Computed values

compound	space group	functional	result
BaRuInP	P4/nmm	r2SCAN+rVV10	electrons per atom (filled shells, Ba 5p) 6.0; band centre from the Fermi level (filled shells, Ba 5p) -14.07 eV; electrons per atom (filled shells, Ru 4d) 7.6; band centre from the Fermi level (filled shells, Ru 4d) -2.92 eV; electrons per atom (filled shells, In 5s) 1.3; band centre from the Fermi level (filled shells, In 5s) -5.32 eV
KCaBeCl5	C2/c	r2SCAN+rVV10	electrons per atom (filled shells, K 3p) 6.0; band centre from the valence band top (filled shells, K 3p) -10.96 eV; electrons per atom (filled shells, Cl 3p) 5.6; band centre from the valence band top (filled shells, Cl 3p) -1.10 eV
Nb6Ru5Cu	Immm	r2SCAN meta-GGA	electrons per atom (filled shells, Nb 4d) 4.1; band centre from the Fermi level (filled shells, Nb 4d) -2.94 eV; electrons per atom (filled shells, Ru 4d) 7.3; band centre from the Fermi level (filled shells, Ru 4d) -3.11 eV; electrons per atom (filled shells, Cu 3d) 9.6; band centre from the Fermi level (filled shells, Cu 3d) -3.51 eV
Sr5Pd2Sn	I4/mcm	r2SCAN meta-GGA	electrons per atom (filled shells, Pd 4d) 9.7; band centre from the Fermi level (filled shells, Pd 4d) -2.83 eV; electrons per atom (filled shells, Sn 5s) 1.8; band centre from the Fermi level (filled shells, Sn 5s) -7.04 eV; electrons per atom (filled shells, Sn 5p) 4.3; band centre from the Fermi level (filled shells, Sn 5p) -1.52 eV
Ca3Pt4Ga4	I-43m	r2SCAN meta-GGA	electrons per atom (filled shells, Pt 5d) 9.1; band centre from the Fermi level (filled shells, Pt 5d) -3.62 eV; electrons per atom (filled shells, Ga 4s) 1.4; band centre from the Fermi level (filled shells, Ga 4s) -6.67 eV; electrons per atom (filled shells, Ga 4p) 2.5; band centre from the Fermi level (filled shells, Ga 4p) -2.99 eV
Ag3Au4In2	C2/m	r2SCAN meta-GGA	electrons per atom (filled shells, In 5p) 2.5; band centre from the Fermi level (filled shells, In 5p) -3.85 eV
LaGa3	C2/m	r2SCAN meta-GGA	electrons per atom (filled shells, La 5d) 2.2; band centre from the Fermi level (filled shells, La 5d) -2.47 eV; electrons per atom (filled shells, La 4f) 0.2; band centre from the Fermi level (filled shells, La 4f) -1.77 eV; electrons per atom (filled shells, Ga 4s) 1.0; band centre from the Fermi level (filled shells, Ga 4s) -6.88 eV
K2CeSc2Se6	C2/m	r2SCAN+rVV10	electrons per atom (filled shells, K 3p) 6.0; band centre from the valence band top (filled shells, K 3p) -13.19 eV; electrons per atom (filled shells, Ce 5d) 2.2; electrons per atom (filled shells, Ce 4f) 1.0; band centre from the valence band top (filled shells, Ce 4f) -0.65 eV; electrons per atom (filled shells, Sc 3d) 1.6
Fe6Al2B	Fm-3m	r2SCAN meta-GGA	electrons per atom (filled shells, Fe 3d) 6.8; band centre from the Fermi level (filled shells, Fe 3d) -3.02 eV; electrons per atom (filled shells, Al 3p) 2.6; band centre from the Fermi level (filled shells, Al 3p) -3.91 eV; electrons per atom (filled shells, B 2p) 2.8; band centre from the Fermi level (filled shells, B 2p) -4.63 eV
CaIr4In2Sn4	I-42m	r2SCAN meta-GGA	electrons per atom (filled shells, Ir 5d) 8.2; band centre from the Fermi level (filled shells, Ir 5d) -2.63 eV; electrons per atom (filled shells, In 5s) 1.2; band centre from the Fermi level (filled shells, In 5s) -5.61 eV; electrons per atom (filled shells, In 5p) 2.1; band centre from the Fermi level (filled shells, In 5p) -3.33 eV
Sr8MgMn6O20	P1	r2SCAN+U	electrons per atom (filled shells, Mn 3d) 4.9; band centre from the valence band top (filled shells, Mn 3d) -4.06 eV; electrons per atom (filled shells, O 2p) 5.2; band centre from the valence band top (filled shells, O 2p) -2.79 eV
Pb3SnTe4	Pmn21	r2SCAN+rVV10	electrons per atom (filled shells, Pb 6s) 1.9; band centre from the valence band top (filled shells, Pb 6s) -7.90 eV; electrons per atom (filled shells, Pb 6p) 1.8; electrons per atom (filled shells, Sn 5s) 1.9; band centre from the valence band top (filled shells, Sn 5s) -6.04 eV; electrons per atom (filled shells, Sn 5p) 1.9
CeEuCu4Si4	P4/mmm	r2SCAN meta-GGA	electrons per atom (filled shells, Eu 4f) 6.7; band centre from the Fermi level (filled shells, Eu 4f) -0.35 eV; electrons per atom (filled shells, Cu 3d) 9.7; band centre from the Fermi level (filled shells, Cu 3d) -3.66 eV; electrons per atom (filled shells, Si 3p) 3.1; band centre from the Fermi level (filled shells, Si 3p) -3.27 eV
La5Bi4Se	Immm	r2SCAN+rVV10	electrons per atom (filled shells, La 5d) 2.0; electrons per atom (filled shells, La 4f) 0.2; band centre from the Fermi level (filled shells, La 4f) -1.75 eV; electrons per atom (filled shells, Bi 6s) 1.6; band centre from the Fermi level (filled shells, Bi 6s) -10.69 eV; electrons per atom (filled shells, Bi 6p) 3.7
Sc3Ag4Zn4	Immm	r2SCAN meta-GGA	electrons per atom (filled shells, Sc 3d) 2.0; band centre from the Fermi level (filled shells, Sc 3d) -1.64 eV; electrons per atom (filled shells, Ag 4d) 9.8; band centre from the Fermi level (filled shells, Ag 4d) -5.15 eV; electrons per atom (filled shells, Zn 3d) 10; band centre from the Fermi level (filled shells, Zn 3d) -7.34 eV
LuFe4Cm3O12	Pm	r2SCAN+U	electrons per atom (filled shells, Cm 6d) 1.2; band centre from the valence band top (filled shells, Cm 6d) -3.33 eV; electrons per atom (filled shells, Cm 5f) 7.1; band centre from the valence band top (filled shells, Cm 5f) -0.82 eV; electrons per atom (filled shells, O 2p) 5.0; band centre from the valence band top (filled shells, O 2p) -2.72 eV
Mg2Rh5ZnSi2	P4/mbm	r2SCAN meta-GGA	electrons per atom (filled shells, Rh 4d) 8.6; band centre from the Fermi level (filled shells, Rh 4d) -2.80 eV; electrons per atom (filled shells, Zn 3d) 10; band centre from the Fermi level (filled shells, Zn 3d) -7.13 eV; electrons per atom (filled shells, Si 3p) 2.8; band centre from the Fermi level (filled shells, Si 3p) -4.76 eV
Ca2RhAl3	R-3m	r2SCAN meta-GGA	electrons per atom (filled shells, Rh 4d) 8.6; band centre from the Fermi level (filled shells, Rh 4d) -2.20 eV; electrons per atom (filled shells, Al 3p) 2.6; band centre from the Fermi level (filled shells, Al 3p) -2.64 eV
ScIrAs	P-62m	r2SCAN meta-GGA	electrons per atom (filled shells, Sc 3d) 2.0; band centre from the Fermi level (filled shells, Sc 3d) -2.80 eV; electrons per atom (filled shells, Ir 5d) 8.0; band centre from the Fermi level (filled shells, Ir 5d) -3.43 eV; electrons per atom (filled shells, As 4s) 1.5; band centre from the Fermi level (filled shells, As 4s) -12.83 eV
UH2Te	Pmmn	r2SCAN meta-GGA	electrons per atom (filled shells, U 6d) 2.6; electrons per atom (filled shells, U 5f) 3.0; band centre from the valence band top (filled shells, U 5f) -0.87 eV; electrons per atom (filled shells, H 1s) 1.0; band centre from the valence band top (filled shells, H 1s) -4.26 eV; electrons per atom (filled shells, Te 5s) 1.6
Ca3Pd4Ga7	C2/m	r2SCAN meta-GGA	electrons per atom (filled shells, Pd 4d) 9.4; band centre from the Fermi level (filled shells, Pd 4d) -3.44 eV; electrons per atom (filled shells, Ga 4s) 1.2; band centre from the Fermi level (filled shells, Ga 4s) -6.38 eV; electrons per atom (filled shells, Ga 4p) 2.3; band centre from the Fermi level (filled shells, Ga 4p) -3.05 eV
SrGaO2Cl	C2/m	r2SCAN meta-GGA	electrons per atom (filled shells, Cl 3p) 5.7; band centre from the valence band top (filled shells, Cl 3p) -1.94 eV
VSe2 (vanadium diselenide)	C2/m	r2SCAN+rVV10	electrons per atom (filled shells, V 3d) 3.8; band centre from the Fermi level (filled shells, V 3d) -2.34 eV; electrons per atom (filled shells, Se 4p) 4.4; band centre from the Fermi level (filled shells, Se 4p) -3.13 eV
Ni7GaSb2As2	I4/mmm	r2SCAN meta-GGA	electrons per atom (filled shells, Sb 5s) 1.8; band centre from the Fermi level (filled shells, Sb 5s) -9.59 eV; electrons per atom (filled shells, Sb 5p) 3.3; band centre from the Fermi level (filled shells, Sb 5p) -3.76 eV; electrons per atom (filled shells, As 4s) 1.7; band centre from the Fermi level (filled shells, As 4s) -11.47 eV
V2Fe2Co2GeSi	P-4m2	r2SCAN meta-GGA	electrons per atom (filled shells, Ge 4s) 1.4; band centre from the Fermi level (filled shells, Ge 4s) -10.47 eV; electrons per atom (filled shells, Ge 4p) 3.3; band centre from the Fermi level (filled shells, Ge 4p) -4.81 eV; electrons per atom (filled shells, Si 3p) 3.2; band centre from the Fermi level (filled shells, Si 3p) -4.74 eV
CuNiCo4S8	F-43m	r2SCAN meta-GGA	electrons per atom (filled shells, Cu 3d) 9.6; band centre from the Fermi level (filled shells, Cu 3d) -2.86 eV; electrons per atom (filled shells, Ni 3d) 8.6; band centre from the Fermi level (filled shells, Ni 3d) -2.18 eV; electrons per atom (filled shells, Co 3d) 7.7; band centre from the Fermi level (filled shells, Co 3d) -1.99 eV
NpFe2Si2	I4/mmm	r2SCAN meta-GGA	electrons per atom (filled shells, Si 3p) 3.0; band centre from the Fermi level (filled shells, Si 3p) -3.30 eV
La8Al2Ge	C2/m	r2SCAN meta-GGA	electrons per atom (filled shells, La 5d) 2.3; band centre from the Fermi level (filled shells, La 5d) -1.28 eV; electrons per atom (filled shells, La 4f) 0.1; band centre from the Fermi level (filled shells, La 4f) -0.90 eV; electrons per atom (filled shells, Al 3p) 2.1; band centre from the Fermi level (filled shells, Al 3p) -1.32 eV
HfRh6Ga5	Cmmm	r2SCAN meta-GGA	electrons per atom (filled shells, Ga 4p) 2.1; band centre from the Fermi level (filled shells, Ga 4p) -4.55 eV
Co2PtSn4	R-3m	r2SCAN meta-GGA	electrons per atom (filled shells, Co 3d) 8.1; band centre from the Fermi level (filled shells, Co 3d) -1.37 eV; electrons per atom (filled shells, Pt 5d) 9.0; band centre from the Fermi level (filled shells, Pt 5d) -3.66 eV; electrons per atom (filled shells, Sn 5s) 1.4; band centre from the Fermi level (filled shells, Sn 5s) -7.55 eV
ThCr2Si2-type SmNi2As2	-	r2SCAN meta-GGA	electrons per atom (filled shells, Sm 5d) 2.3; band centre from the Fermi level (filled shells, Sm 5d) -3.19 eV; electrons per atom (filled shells, Ni 3d) 8.9; band centre from the Fermi level (filled shells, Ni 3d) -2.18 eV; electrons per atom (filled shells, As 4s) 1.6; band centre from the Fermi level (filled shells, As 4s) -12.43 eV
NiPd3	P63/mmc	r2SCAN meta-GGA	electrons per atom (filled shells, Ni 3d) 8.6; band centre from the Fermi level (filled shells, Ni 3d) -2.47 eV; electrons per atom (filled shells, Pd 4d) 9.3; band centre from the Fermi level (filled shells, Pd 4d) -2.78 eV